Fe6Pd3PtNi4 in P1; HSE03 (remark: doubtful: the cells may be in different spin or electronic states, so their differences needn't come from the stated change); magnetic moment: 1.68 μB per atom